First-principles data

monoclinic MgIn$_2$Te$_2$Se$_2$ in C2 by r²SCAN+rVV10 and r²SCAN (remark: signs depend on the cell's orientation) => piezoelectric constant e$_{34}$ 0.12 C m⁻², piezoelectric constant e$_{36}$ 0.05 C m⁻²
triclinic SrBi$_5$O$_9$ in P1 by r²SCAN+rVV10 and HSE06 (remark: signs depend on the cell's orientation) => piezoelectric constant e$_{11}$ 2.36 C m⁻², piezoelectric constant e$_{12}$ -0.15 C m⁻², piezoelectric constant e$_{13}$ 0.33 C m⁻², piezoelectric constant e$_{14}$ -0.69 C m⁻², piezoelectric constant e$_{15}$ 0.21 C m⁻², piezoelectric constant e$_{16}$ -0.21 C m⁻²
Ti2V2O7 in P1 by r²SCAN+U and HSE06 (remark: signs depend on the cell's orientation) => piezoelectric constant e$_{21}$ -0.11 C m⁻², piezoelectric constant e$_{22}$ -0.03 C m⁻², piezoelectric constant e$_{23}$ -0.22 C m⁻², piezoelectric constant e$_{24}$ -0.13 C m⁻², piezoelectric constant e$_{25}$ 0.16 C m⁻², piezoelectric constant e$_{26}$ 0.17 C m⁻²
monoclinic Zn$_2$Ge$_2$As$_3$P in C2 by r2SCAN (remark: signs depend on the cell's orientation) => piezoelectric constant e$_{14}$ -0.11 C m⁻², piezoelectric constant e$_{16}$ 0.11 C m⁻², piezoelectric constant e$_{21}$ 0.11 C m⁻², piezoelectric constant e$_{22}$ 0.02 C m⁻², piezoelectric constant e$_{23}$ -0.02 C m⁻², piezoelectric constant e$_{25}$ -0.07 C m⁻²
monoclinic Li(H$_2$SeO$_3$)(HSeO$_3$) in Pc by r2SCAN (remark: signs depend on the cell's orientation) => piezoelectric constant e$_{11}$ -0.26 C m⁻², piezoelectric constant e$_{12}$ -0.06 C m⁻², piezoelectric constant e$_{13}$ -0.29 C m⁻², piezoelectric constant e$_{15}$ 0.11 C m⁻², piezoelectric constant e$_{24}$ -0.06 C m⁻², piezoelectric constant e$_{26}$ 0.03 C m⁻²
monoclinic SrMg$_3$SnN$_4$ in Cm by r2SCAN (remark: signs depend on the cell's orientation) => piezoelectric constant e$_{11}$ 1.15 C m⁻², piezoelectric constant e$_{12}$ 0.22 C m⁻², piezoelectric constant e$_{13}$ -0.16 C m⁻², piezoelectric constant e$_{15}$ -0.51 C m⁻², piezoelectric constant e$_{24}$ 0.05 C m⁻², piezoelectric constant e$_{26}$ 0.73 C m⁻²
trigonal SrBPO$_5$ in P3$_1$21 by r2SCAN (remark: signs depend on the cell's orientation) => piezoelectric constant e$_{11}$ 0.21 C m⁻², piezoelectric constant e$_{14}$ -0.09 C m⁻²
monoclinic MgSb$_2$F$_{12}$ in C2 by r²SCAN+rVV10 and r²SCAN (remark: signs depend on the cell's orientation) => piezoelectric constant e$_{34}$ -0.01 C m⁻², piezoelectric constant e$_{36}$ 0.01 C m⁻²
monoclinic AuAsOS in P2$_1$ by r2SCAN (remark: signs depend on the cell's orientation) => piezoelectric constant e$_{14}$ -0.05 C m⁻², piezoelectric constant e$_{16}$ 0.01 C m⁻², piezoelectric constant e$_{21}$ -0.01 C m⁻², piezoelectric constant e$_{22}$ 0.03 C m⁻², piezoelectric constant e$_{23}$ -0.01 C m⁻², piezoelectric constant e$_{25}$ -0.06 C m⁻²
Sr6Nb2O11 in P1 by r2SCAN (remark: signs depend on the cell's orientation) => piezoelectric constant e$_{11}$ -0.14 C m⁻², piezoelectric constant e$_{12}$ 0.12 C m⁻², piezoelectric constant e$_{13}$ 0.07 C m⁻², piezoelectric constant e$_{14}$ 0.01 C m⁻², piezoelectric constant e$_{15}$ -0.02 C m⁻², piezoelectric constant e$_{16}$ -0.11 C m⁻²
tetragonal BiNiRhO$_6$ in P4$_2$nm by r²SCAN+U and PBEsol+U (remark: signs depend on the cell's orientation) => piezoelectric constant e$_{15}$ -0.69 C m⁻², piezoelectric constant e$_{31}$ -0.29 C m⁻², piezoelectric constant e$_{33}$ 0.45 C m⁻²
triclinic CaY$_2$MoO$_6$ in P1 by r²SCAN+U and HSE06 (remark: signs depend on the cell's orientation) => piezoelectric constant e$_{31}$ -0.46 C m⁻², piezoelectric constant e$_{32}$ -0.19 C m⁻², piezoelectric constant e$_{33}$ -0.88 C m⁻², piezoelectric constant e$_{34}$ 0.02 C m⁻², piezoelectric constant e$_{35}$ 0.17 C m⁻², piezoelectric constant e$_{36}$ -0.02 C m⁻²
trigonal Ba$_3$Ge$_6$O$_9$N$_4$ in P3 by r2SCAN (remark: signs depend on the cell's orientation) => piezoelectric constant e$_{11}$ -0.04 C m⁻², piezoelectric constant e$_{14}$ 0.06 C m⁻², piezoelectric constant e$_{15}$ 0.24 C m⁻², piezoelectric constant e$_{22}$ 0.00 C m⁻², piezoelectric constant e$_{31}$ 0.18 C m⁻², piezoelectric constant e$_{33}$ -0.21 C m⁻²
orthorhombic MgHg$_2$Se$_2$S in Cmc2$_1$ by r²SCAN+rVV10 and r²SCAN (remark: signs depend on the cell's orientation) => piezoelectric constant e$_{15}$ -0.28 C m⁻², piezoelectric constant e$_{24}$ -0.26 C m⁻², piezoelectric constant e$_{31}$ -0.24 C m⁻², piezoelectric constant e$_{32}$ -0.19 C m⁻², piezoelectric constant e$_{33}$ 0.37 C m⁻²
monoclinic Ba$_5$Bi$_2$O$_{10}$ in Cc by r2SCAN (remark: signs depend on the cell's orientation) => piezoelectric constant e$_{11}$ 0.14 C m⁻², piezoelectric constant e$_{12}$ 0.27 C m⁻², piezoelectric constant e$_{13}$ 0.28 C m⁻², piezoelectric constant e$_{15}$ 0.11 C m⁻², piezoelectric constant e$_{24}$ 0.01 C m⁻², piezoelectric constant e$_{26}$ 0.19 C m⁻²
monoclinic W$_6$PCl$_{17}$ in C2 by r²SCAN+U+rVV10 and PBEsol+U (remark: signs depend on the cell's orientation) => piezoelectric constant e$_{14}$ 0.01 C m⁻², piezoelectric constant e$_{16}$ 0.09 C m⁻², piezoelectric constant e$_{21}$ 0.07 C m⁻², piezoelectric constant e$_{22}$ 0.13 C m⁻², piezoelectric constant e$_{23}$ 0.07 C m⁻², piezoelectric constant e$_{25}$ 0.00 C m⁻²
trigonal CaMg$_2$AsP in P3m1 by r2SCAN (remark: signs depend on the cell's orientation) => piezoelectric constant e$_{15}$ -0.04 C m⁻², piezoelectric constant e$_{22}$ 0.04 C m⁻², piezoelectric constant e$_{31}$ -0.01 C m⁻², piezoelectric constant e$_{33}$ -0.03 C m⁻²
monoclinic LiMoP$_2$O$_7$ in P2$_1$ by r²SCAN+U and HSE06 (remark: signs depend on the cell's orientation) => piezoelectric constant e$_{34}$ -0.11 C m⁻², piezoelectric constant e$_{36}$ 0.00 C m⁻²
alpha-quartz SiO$_2$ in P3$_2$21 by r2SCAN (remark: signs depend on the cell's orientation) => piezoelectric constant e$_{11}$ 0.17 C m⁻², piezoelectric constant e$_{14}$ 0.05 C m⁻²; vs expt.: piezoelectric coefficient e14 = -0.04 C/m² (quartz, single crystal)
hexagonal Gd$_3$FeAlS$_7$ in P6$_3$ by r²SCAN and HSE06 (remark: signs depend on the cell's orientation) => piezoelectric constant e$_{14}$ -0.02 C m⁻², piezoelectric constant e$_{15}$ 0.11 C m⁻², piezoelectric constant e$_{31}$ 0.00 C m⁻², piezoelectric constant e$_{33}$ -1.04 C m⁻²
tetragonal Ba$_4$BiSbO in I4mm by r²SCAN+rVV10 and r²SCAN (remark: signs depend on the cell's orientation) => piezoelectric constant e$_{15}$ 0.13 C m⁻², piezoelectric constant e$_{31}$ -0.02 C m⁻², piezoelectric constant e$_{33}$ 0.60 C m⁻²
monoclinic BiWSbO$_6$ in C2 by r2SCAN (remark: signs depend on the cell's orientation) => piezoelectric constant e$_{14}$ 0.44 C m⁻², piezoelectric constant e$_{16}$ -0.87 C m⁻², piezoelectric constant e$_{21}$ -0.76 C m⁻², piezoelectric constant e$_{22}$ -3.77 C m⁻², piezoelectric constant e$_{23}$ -2.20 C m⁻², piezoelectric constant e$_{25}$ -0.13 C m⁻²
orthorhombic SrB$_2$Se$_6$ in Cmc2$_1$ by r²SCAN+rVV10 and r²SCAN (remark: signs depend on the cell's orientation) => piezoelectric constant e$_{15}$ 0.06 C m⁻², piezoelectric constant e$_{24}$ -0.01 C m⁻², piezoelectric constant e$_{31}$ -0.13 C m⁻², piezoelectric constant e$_{32}$ -0.17 C m⁻², piezoelectric constant e$_{33}$ 0.21 C m⁻²
rhombohedral BiSbTe$_2$S in R3m by r²SCAN+rVV10 and r²SCAN (remark: signs depend on the cell's orientation) => piezoelectric constant e$_{15}$ 0.08 C m⁻², piezoelectric constant e$_{22}$ -0.23 C m⁻², piezoelectric constant e$_{31}$ 0.00 C m⁻², piezoelectric constant e$_{33}$ 0.18 C m⁻²